DFT results

Crystal & Symmetry & Case & Method & Result \\
\hline
CaVBr$_{4}$ & No. 12 & - & HSE06 & calculated monolayer band gap 4.17 eV \\
α-quartz SiO$_{2}$ & - & Si-site Ga adjacent to Si-site Zr (GaSi–ZrSi) & r2SCAN & acceptor ionization energy (-/0) 0.96 eV \\